First-principles data

We ran HSE06 on CaPdAs in P-6m2 and found that its heat of formation is -1.09 eV/atom.
When NiPdPtFe5 in Imma is calculated with r²SCAN (remark: doubtful: it includes the strain energy of another functional's geometry), the heat of formation is -0.10 eV/atom.